With r2SCAN+SOC, we obtain for substitutional calcium on the platinum site (Ca_Pt) in Cr3Si-type Nb3Pt (1 out of 8) a substitution energy of 5.12 eV.
Calculations on substitutional cadmium on the gold site (Cd_Au) in L10 AuCu (1 out of 16) with hybrid DFT (HSE06) yield a substitution energy of 0.08 eV.
Calculations on substitutional iron on the silicon site (Fe_Si) in Co2HfSi2 (I4/mmm, No. 139) (1 out of 10) with AM05 (remark: doubtful: it includes the strain energy of another functional's geometry) yield a substitution energy of 2.37 eV.
Calculations on F substituting for O (6-fold site) in BaTi2Nb2O6 (Cmmm) (1 in 18) with hybrid DFT (HSE06) yield a substitution energy of -0.59 eV.
With OFR2, we obtain for substitutional tin on the gallium site (Sn_Ga) (site 2 of 2) in Ga2AlB2As5 (R3m, No. 160) (1 out of 6) (remark: doubtful: it includes the strain energy of another functional's geometry) a substitution energy of 1.77 eV.
With PET-OMat-S (machine-learned potential), we obtain for Ag substituting for In in AuCu4In (F-43m) (1 in 4) a substitution energy of 0.29 eV.
Calculations on substitutional manganese on the magnesium site (Mn_Mg) in Mg2PdZn5 (I4/mmm, No. 139) (1 out of 8) with DFT (r2SCAN) yield a substitution energy of -0.02 eV.
Calculations on substitutional lead on the iron site (Pb_Fe) in Cs4KLiFe2F12 (R-3m, No. 166) (1 out of 4) with DFT-PBEsol yield a substitution energy of 1.45 eV.
Calculations on substitutional tin on the antimony site (Sn_Sb) (site 2 of 8) in Ga5Al3Sb8 (Cm, No. 8) (1 out of 24) with DFT-PBEsol (remark: doubtful) yield a substitution energy of 0.54 eV.
Calculations on substitutional nitrogen on the oxygen site (N_O) in Sc6Al2O (Fm-3m, No. 225) (1 out of 4) with SevenNet-l3i5 (machine-learned potential) yield a substitution energy of 2.08 eV.
Calculations on Pb substituting for Al in Nb2AlC MAX phase (P63/mmc) (1 in 8) with DFT (LDA) (remark: doubtful: it includes the strain energy of another functional's geometry) yield a substitution energy of 1.04 eV.
With AM05, we obtain for substitutional cadmium on the aluminum site (Cd_Al) in WAl12 (Im-3, No. 204) (1 out of 24) (remark: doubtful: it includes the strain energy of another functional's geometry) a substitution energy of 0.75 eV.
Calculations on substitutional indium on the silicon site (In_Si) (site 1 of 6) in Si3C2Ge (P1, No. 1) (1 out of 12) with DFT (r2SCAN) (remark: doubtful: two programs disagree under PBEsol) yield a substitution energy of 1.92 eV.
With PET-OMat-S (machine-learned potential), we obtain for substitutional gallium on the silicon site (Ga_Si) (4-fold site) in Co3Si7 (Im-3m, No. 229) (1 out of 28) a substitution energy of -0.22 eV.
With hybrid DFT (HSE06), we obtain for substitutional gold on the palladium site (Au_Pd) (site 2 of 3) in La2Pd4BiSb3 (P-4m2, No. 115) (1 out of 16) (remark: doubtful: it includes the strain energy of another functional's geometry) a substitution energy of 0.94 eV.
Calculations on substitutional bismuth on the hafnium site (Bi_Hf) (site 2 of 3) in Hf3TiS8 (P2, No. 3) (1 out of 6) with MS0 (remark: doubtful: it includes the strain energy of another functional's geometry) yield a substitution energy of 4.98 eV.